Computed values

formula, symmetry, system, theory, remark, result
Sr4GeTeI2, P2/m, -, r2SCAN, -, lowest zone-center optical phonon frequency (negative if imaginary) 35.67 cm⁻¹
ordered In0.5Ga0.5S0.5Se0.5, Cm, -, MACE-MPA-0+D3(BJ) (machine-learned potential), -, lowest zone-center optical phonon frequency (negative if imaginary) 74.49 cm⁻¹
SnPtTe3S, P3m1, +0.5% strain applied along the [11-20] axis, rVV10, -, lowest zone-center optical phonon frequency (negative if imaginary) 31.80 cm⁻¹
Cd2ZnSe3, P3m1, -, Stillinger-Weber (force field), -, lowest zone-center optical phonon frequency (negative if imaginary) 31.83 cm⁻¹
CoWGe, P63mc, -, HSE06, -, lowest zone-center optical phonon frequency (negative if imaginary) 81.04 cm⁻¹
AlGeP, P3m1, -, PBEsol, -, lowest zone-center optical phonon frequency (negative if imaginary) 68.28 cm⁻¹; average lattice thermal conductivity at room temperature 36.29 W m-1 K-1; κph(300 K) perpendicular to the c axis 41.61 W m-1 K-1; lattice contribution to the c-axis thermal conductivity at room temperature 25.64 W m-1 K-1; lattice thermal conductivity (κxx + κyy + κzz)/3 at room temperature with one isotope per element 38.71 W m-1 K-1
NaO, P63/mmc, at 4.5 GPa, AM05, -, lowest zone-center optical phonon frequency (negative if imaginary) 117.2 cm⁻¹; average high-frequency dielectric constant 2.652; zero-frequency electronic refractive index (directional average) 1.628; birefringence (ne − no) 0.203
BiSrCsBr6, P312, -, PBEsol, -, lowest zone-center optical phonon frequency (negative if imaginary) 12.24 cm⁻¹; average high-frequency dielectric constant 3.120; zero-frequency electronic refractive index (directional average) 1.766; birefringence (ne − no) -0.105
Al2InP2N, I-4m2, -, LDA, -, lowest zone-center optical phonon frequency (negative if imaginary) 81.75 cm⁻¹
alpha-SeO2, -, -, HSE06+D3(BJ), -, lowest zone-center optical phonon frequency (negative if imaginary) 45.30 cm⁻¹
BFCl2, Cmcm, -, r²SCAN+D3(BJ), -, lowest zone-center optical phonon frequency (negative if imaginary) 28.03 cm⁻¹
ordered Mg0.5Cd0.25Zn0.25Te, P-4m2, -, PET-OMAD-S (machine-learned potential), -, lowest zone-center optical phonon frequency (negative if imaginary) 31.91 cm⁻¹
CdAlSbSe, R3m, "-3% biaxial strain in the (0001) plane, other dimensions held", r2SCAN, -, lowest zone-center optical phonon frequency (negative if imaginary) 39.93 cm⁻¹
BeCdZn2S4, Amm2, -, PBEsol, -, lowest zone-center optical phonon frequency (negative if imaginary) 47.21 cm⁻¹; average high-frequency dielectric constant 5.994; zero-frequency electronic refractive index (directional average) 2.448
AlCuNiZr, F-43m, (001)-plane biaxial strain: -0.75%, HSE06, -, lowest zone-center optical phonon frequency (negative if imaginary) 121.4 cm⁻¹
NiMn2Cr, Fm-3m, (001)-plane biaxial strain: +3.6%, optPBE-vdW, doubtful, lowest zone-center optical phonon frequency (negative if imaginary) 185.9 cm⁻¹
Ir2Si, P-62m, -, LDA, -, lowest zone-center optical phonon frequency (negative if imaginary) -54.88 cm⁻¹
TaScO4, Cmc21, -, SevenNet-l3i5 (machine-learned potential), -, lowest zone-center optical phonon frequency (negative if imaginary) 28.31 cm⁻¹
Cu4Ni2Y, I4/mmm, -, HSE06, -, lowest zone-center optical phonon frequency (negative if imaginary) 82.12 cm⁻¹
Ge3S4Se2, P3m1, -, rVV10, -, lowest zone-center optical phonon frequency (negative if imaginary) 21.76 cm⁻¹
ZnAuNiSr, R3m, -, BLYP, -, lowest zone-center optical phonon frequency (negative if imaginary) 81.18 cm⁻¹
Zn3Cd4S6Se, R3m, (0001)-plane biaxial strain: +1%, r2SCAN, -, lowest zone-center optical phonon frequency (negative if imaginary) 24.56 cm⁻¹
RbCsHCl, R3m, (0001)-plane biaxial strain: +1.6%, PET-OMat-S (machine-learned potential), -, lowest zone-center optical phonon frequency (negative if imaginary) 47.69 cm⁻¹
AgCsH2I4, I422, -, HSE06, -, lowest zone-center optical phonon frequency (negative if imaginary) -69.84 cm⁻¹
Sr2CuO3, Immm, "+2.4% biaxial strain in the (001) plane, other dimensions held", SevenNet-0 (machine-learned potential), -, lowest zone-center optical phonon frequency (negative if imaginary) 98.59 cm⁻¹
Ca2Ge3, C2/m, -, PET-OMat-S (machine-learned potential), -, lowest zone-center optical phonon frequency (negative if imaginary) -82.44 cm⁻¹
BiCu2LiS4, I-42m, (001)-plane biaxial strain: +1.5%, PBEsol, -, lowest zone-center optical phonon frequency (negative if imaginary) 66.57 cm⁻¹
AuZrF6, P-1, -, rVV10, -, lowest zone-center optical phonon frequency (negative if imaginary) 23.12 cm⁻¹
Ni4N, Pm-3m, "+2.4% biaxial strain in the (001) plane, other dimensions held", CHGNet 0.3.0 (machine-learned potential), -, lowest zone-center optical phonon frequency (negative if imaginary) -164.7 cm⁻¹
PbPdF6, R-3, -, PBEsol, -, lowest zone-center optical phonon frequency (negative if imaginary) 87.45 cm⁻¹; average high-frequency dielectric constant 3.939; zero-frequency electronic refractive index (directional average) 1.985
AgRb2CsF4, Imm2, -, r2SCAN, -, lowest zone-center optical phonon frequency (negative if imaginary) 31.09 cm⁻¹; average high-frequency dielectric constant 2.370; zero-frequency electronic refractive index (directional average) 1.539
ordered In0.5Ga0.5As0.25P0.5Sb0.25, P2, (100)-plane biaxial strain: -2%, MACE-MPA-0 (machine-learned potential), -, lowest zone-center optical phonon frequency (negative if imaginary) 53.30 cm⁻¹